Ir(C2H4)2(acac)/purge/O3/purge cycle for thermal ALD of Ir on Ir(111), doses: 10 Pa for 2 s then 100 Pa for 10 s, with 5 s purges, acac: acetylacetonate by a mean-field microkinetic model on rev-vdW-DF2 (worse than guessing on published processes) (remark: this model missed its lab check; the model has no sink for the precursor's carbon, so any that stays limits growth; saturation is unsure, as dense layers rebuild the surface; no growth of Ir, with solid IrO2 favoured; that may be false, as this functional puts deposition too far uphill; not yet steady) => net number of Ir atoms deposited per unit area per cycle at 100 °C 0.00 atoms/nm²
thermal ALD of IrSi on Si-terminated IrSi(011) (axes b < a < c) from IrCl3, then Si3H8, doses: 10 Pa for 2 s then 100 Pa for 10 s, with 5 s purges by a mean-field microkinetic model on rev-vdW-DF2 (worse than guessing on published processes) (remark: this model missed its lab check; growth from the precursor alone may be false; some by-products' volatility is assumed; saturation is unsure, as dense layers rebuild the surface; self-limited growth, off the film's composition; the amount may depend on the film's assumed reach; growth may be false, as a reactant would probably just condense) => net number of Ir atoms deposited per unit area per cycle at 200 °C 9.3 atoms/nm², net number of Si atoms deposited per unit area per cycle at 200 °C 16 atoms/nm²